Simulation summary

Crystal	Symmetry	Case	Method	Remark	Result
InAlMgO<sub>4</sub>	R3m, #160	+4.5% shear strain between [11-20] and [0001]	MACE-MPA-0 (machine-learned potential)	-	energy relative to the unstrained structure 5.292 meV atom⁻¹; stress in shear 3.254 GPa
ordered Hf<sub>0.25</sub>Zr<sub>0.75</sub>O<sub>2</sub>	P-4m2, #115	-	PBEsol	doubtful	hole eff. mass (directional harmonic avg.) 1.549 mₑ